crystal & space group & theory & result & observed \\
\hline
alpha-niobium dioxide & - & r2SCAN meta-GGA & electron effective mass m* 3.00 m_0 & electron mass 13 m_e \\
Sn$_{12}$MgCa$_3$ & #123 & r2SCAN meta-GGA & mean atoms-in-molecules (AIM) charge on Ca 1.33 e; mean atoms-in-molecules (AIM) charge on Mg 1.52 e; mean atoms-in-molecules (AIM) charge on Sn -0.46 e & - \\
MnNaS$_2$ & #31 & r2SCAN meta-GGA & energy above the convex hull 0.0 meV/atom; cohesion energy 3.70 eV/atom; density 3.10 g cm⁻³ & - \\
nickel tetrachloroaluminate & #15 & HSE06 hybrid DFT & calculated minimum direct band gap 4.38 eV & - \\